A nearest-neighbor Li$_{\mathrm{Ga}}$–Fe$_{\mathrm{Ga}}$ pair in gallium mononitride (GaN) (charge +1, spin 3, about Cs symmetry, nucleus: Ga with 4 N at 1.93 to 1.96 Å, 3.2 Å from the atom with the most spin, mean of 2 alike, the higher in isotropic coupling's size of 2 such) was studied in DD-PBE0 on HSE06 geometries (remark: may be spin-contaminated), where its C$_Q$(⁶⁹Ga) equals 11.3 MHz and its net unpaired spin inside the atomic Voronoi polyhedron equals 0.018 electrons.

Within optB88-vdW//rev-vdW-DF2, the breakup of surface-bound SiCl$_2$I$_2$ into an adsorbed SiClI$_2$ fragment and one chlorine adatom on the scandium/silicon-terminated (010) face of ScSi (c the shortest axis, b the longest) (remark: the same calculation in rev-vdW-DF2 missed its lab check; a lower path, on which other bonds change too, may exist; it probably has a faster way to split; only an estimate, as no saddle converged; a reactant or product has no intact minimum) is found to have an E$_{TS}$ − E(gas-phase reactant) of -0.86 eV.

Within optB86b-vdW on r²SCAN geometries, vacancy-mediated migration of Si in cubic platinum dialuminide (PtAl$_2$) in Fm-3m, No. 225 (on Al's site, paired with a vacancy of Al) (remark: not checked against measurements; activation energies built on it missed their lab check) is found to have a migration barrier in all three dimensions of 1.34 eV and a maximum saddle-point energy of the dopant-moving jumps, with the lowest dopant–vacancy pair as zero of 1.34 eV.

Within ωB97M-V//ωB97X-D3(BJ), the gas-phase formation of ZrF$_2$I$_2$ and HF from ZrF$_3$I and HI by protonolysis (remark: this method missed its lab check on transition metals' reaction enthalpies) is found to have a ΔH of reaction at 298 K of 43.3 kJ mol⁻¹, a Δ$_r$G(100 °C, 1 bar) of 45.0 kJ mol⁻¹, a Δ$_r$G(200 °C, 1 bar) of 45.8 kJ mol⁻¹, a Δ$_r$G(300 °C, 1 bar) of 46.7 kJ mol⁻¹ and a Δ$_r$G(400 °C, 1 bar) of 47.6 kJ mol⁻¹.